Y2CuAg3 (P4mm) / r²SCAN / volume-specific absorption cross-section σ_abs/V of a small sphere in H₂O (400–700 nm): 19 μm²/μm³ / volume-specific absorption cross-section σ_abs/V of a small sphere in H₂O (700–1350 nm): 7.3 μm²/μm³
BaGe2Rh2 (#70) / r²SCAN / Ge 4p electron count per atom (filled states): 2.9 / DOS-weighted average of E − EF over occupied Ge 4p states: -3.41 eV